First-principles data

r2SCAN+rVV10 gives InTlBr₃ in #14 a bulk modulus of 12 GPa.

DFT-r2SCAN predicts that Bi₂Ga₆Rh₈Ba in #71 has a density of 9.79 g/cm³, an energy above competing phases of 1 meV/atom, a cohesive energy of 4.62 eV/atom and a states at Fermi level of 0.23 per eV per atom.

DFT-r2SCAN gives MoNb₄C₅ in #87 a shear modulus of 202 GPa and a Young's modulus of 500 GPa.

DFT-HSE06 gives Ta₃BiO₉ in #11 a calculated band gap of 4.27 eV.

DFT-r2SCAN gives SrPoO₃ in #62 a volume of 17.3 Å³ per atom.

DFT-r2SCAN gives Pd₄Fe₃ in #12 a volume of 13.9 Å³ per atom.

DD-r2SCANH with spin-orbit coupling predicts that Sr4Al6WO16 in I-43m has a calculated band gap of 7.33 eV.

r2SCAN+rVV10 predicts that In₃Sc₇S₁₂ in #11 has a bulk modulus of 35 GPa.

DFT-r2SCAN predicts that W16Mo15Ru in Cm has a density of 14.79 g/cm³, an energy above competing phases of 34 meV/atom, a cohesive energy of 6.80 eV/atom and a states at Fermi level of 0.63 per eV per atom.

DFT-r2SCAN gives an Al₂Be₃C₃(51-2) slab in #8 a surface energy of 1.85 J/m².

HSE06 (on a learned potential's structures, which DFT didn't relax again where its forces were small, with any size correction from that potential's own relaxations, and in HSE06's lattice) gives pyrochlore Y2Ti2O7 in Fd-3m (ion: H, by: interstitial, directions: 1) a migration barrier for interstitial H along the easiest path, by HSE06 of 0.45 eV.

DFT-r2SCAN predicts that a Cr₂Si₉C₉P₄(10-11) slab in #160 (non-spin-polarized) (remark: may be polar) has a surface energy of 2.97 J/m².

r2SCAN+rVV10 gives tantalum tetratelluride (TaTe₄) in #130 a net moment of 0.00 μB per atom.

DFT-r2SCAN predicts that the (010) surface of WNiPt in Ama2 (no spin) has a surface energy of 2.39 J/m².

r2SCAN+rVV10 gives Sr5Pt2CuAgSb4Cl2 in P3m1 an energy of formation of -1.17 eV per atom.

DFT-r2SCAN predicts that Sc₂₇GeN₂₄ in #123 has a net moment of 0.01 μB per atom.